Calculations on Cu on B's site in zinc-blende BP (F-43m) (charge -2, no free-carrier scattering, 1e20 defects/cm³) with HSE06 (partly with r2SCAN force constants) + T-matrix and Boltzmann transport (remark: the same calculation in r2SCAN missed its lab check on dopants that give free carriers; from a small supercell, whose images affect the defect strongly) yield a lattice thermal conductivity reduction at 300 K of 68 % and a defect-induced thermal resistivity at 300 K of 4.1 m K/kW.